First-principles data

[HSE] sapphire (alumina), La-C pair (La_{Al}–C_{Al}), in its lowest form at each charge (remark: the supercell may bias an open shell's anisotropy; not checked against measurements): hydrostatic strain-induced shift in formation energy for charge state q = +2 at ΔV/V = -1.5%, with EF at the valence band maximum = 466 meV, hydrostatic strain-induced shift in formation energy for charge state q = +2 at ΔV/V = +1.5%, with EF at the valence band maximum = -467 meV, formation enthalpy change of the defect in charge state +2 with -2% equibiaxial strain in the (001) plane, Fermi energy at the valence-band edge = 948 meV, formation enthalpy change of the defect in charge state +2 with +2% equibiaxial strain in the (001) plane, Fermi energy at the valence-band edge = -554 meV, formation energy at -1% strain under [100] uniaxial stress relative to the unstrained crystal, charge state +2, energetically most favourable orientation, Fermi level at the valence band maximum = 100 meV, formation energy at +1% strain under [100] uniaxial stress relative to the unstrained crystal, charge state +2, energetically most favourable orientation, Fermi level at the valence band maximum = -131 meV
[HSE] low quartz (silica), P-C pair (P_{Si}–C_{O}), in its lowest form at each charge (remark: the supercell may bias an open shell's anisotropy; not checked against measurements): hydrostatic strain-induced shift in formation energy for charge state q = +1 at ΔV/V = -1.5%, with EF at the valence band maximum = -2 meV, hydrostatic strain-induced shift in formation energy for charge state q = +1 at ΔV/V = +1.5%, with EF at the valence band maximum = 6 meV, formation enthalpy change of the defect in charge state +1 with -2% equibiaxial strain in the (001) plane, Fermi energy at the valence-band edge = -17 meV, formation enthalpy change of the defect in charge state +1 with +2% equibiaxial strain in the (001) plane, Fermi energy at the valence-band edge = 37 meV, formation energy at -1% strain under [100] uniaxial stress relative to the unstrained crystal, charge state +1, energetically most favourable orientation, Fermi level at the valence band maximum = -24 meV, formation energy at +1% strain under [100] uniaxial stress relative to the unstrained crystal, charge state +1, energetically most favourable orientation, Fermi level at the valence band maximum = -4 meV
[HSE] m-hafnium oxide, vacancy-S pair (V_{Hf}–S_{O}), in its lowest form at each charge (remark: not checked against measurements): hydrostatic strain-induced shift in formation energy for charge state q = -4 at ΔV/V = -1.5%, with EF at the valence band maximum = 171 meV, hydrostatic strain-induced shift in formation energy for charge state q = -4 at ΔV/V = +1.5%, with EF at the valence band maximum = -154 meV, formation enthalpy change of the defect in charge state -4 with -2% equibiaxial strain in the (001) plane, Fermi energy at the valence-band edge = 726 meV, formation enthalpy change of the defect in charge state -4 with +2% equibiaxial strain in the (001) plane, Fermi energy at the valence-band edge = -693 meV, strain-induced shift in formation energy for charge state q = -4 with EF at the valence band maximum, uniaxial stress along [100], ε = -1% = 157 meV, strain-induced shift in formation energy for charge state q = -4 with EF at the valence band maximum, uniaxial stress along [100], ε = +1% = -170 meV
[HSE] 4H-silicon carbide (#186), C-C pair (C_{Si}–C_{Si}), in its lowest form at each charge (remark: the pair may not be bound; not checked against measurements): hydrostatic strain-induced shift in formation energy for charge state q = 0 at ΔV/V = -1.5% = -441 meV, hydrostatic strain-induced shift in formation energy for charge state q = 0 at ΔV/V = +1.5% = 426 meV, formation enthalpy change of the defect in charge state 0 with -2% equibiaxial strain in the (001) plane = -1121 meV, formation enthalpy change of the defect in charge state 0 with +2% equibiaxial strain in the (001) plane = 988 meV, change in defect formation energy at -1% strain under uniaxial stress along [100] for charge state 0, most favorable orientation = -226 meV, change in defect formation energy at +1% strain under uniaxial stress along [100] for charge state 0, most favorable orientation = 199 meV
[HSE] wurtzite gallium nitride (#186), S-Li pair (S_{N}–Li_{Ga}), in its lowest form at each charge (remark: not checked against measurements): hydrostatic strain-induced shift in formation energy for charge state q = +1 at ΔV/V = -1.5%, with EF at the valence band maximum = 232 meV, hydrostatic strain-induced shift in formation energy for charge state q = +1 at ΔV/V = +1.5%, with EF at the valence band maximum = -237 meV, formation enthalpy change of the defect in charge state +1 with -2% equibiaxial strain in the (001) plane, Fermi energy at the valence-band edge = 601 meV, formation enthalpy change of the defect in charge state +1 with +2% equibiaxial strain in the (001) plane, Fermi energy at the valence-band edge = -548 meV, formation energy at -1% strain under [100] uniaxial stress relative to the unstrained crystal, charge state +1, energetically most favourable orientation, Fermi level at the valence band maximum = 133 meV, formation energy at +1% strain under [100] uniaxial stress relative to the unstrained crystal, charge state +1, energetically most favourable orientation, Fermi level at the valence band maximum = -83 meV